Computed values

compound  symmetry  case  method  remark  γ<sub>surf</sub> [J/m^2]
TiV5  Cmmm  (100) surface, 4.3 Å film  PET-OMat-S (machine-learned potential)  doubtful: this method may have relaxed the cell to another structure than the given one  2.19
hexagonal SnNiY(10-10) surface  P-62m  d<sub>slab</sub> = 6.2 Å  optPBE-vdW  doubtful: it includes the strain energy of another functional's geometry  1.41
tetragonal ZnCoRhTa(100) surface  I-4m2  d<sub>slab</sub> = 6.0 Å  PET-OMat-S (machine-learned potential)  -  2.20
NiAu4  I4/m  (110) surface, 13.4 Å film  WC  doubtful: it includes the strain energy of another functional's geometry  1.37
tetragonal Ga<sub>2</sub>PdRu(110) surface  P4/mmm  d<sub>slab</sub> = 6.5 Å  r²SCAN+SOC  -  1.43
Cu3Al2  R-3m  (10-11) surface, 9.3 Å film  AM05  -  1.64
tetragonal Zn<sub>2</sub>CoSc<sub>3</sub>(110) surface  P4/mmm  d<sub>slab</sub> = 6.8 Å  SevenNet-0 (machine-learned potential)  -  1.20
TiIr2  Cmmm  (100) surface, 3.8 Å film  DFT (LDA)  doubtful: it includes the strain energy of another functional's geometry  3.71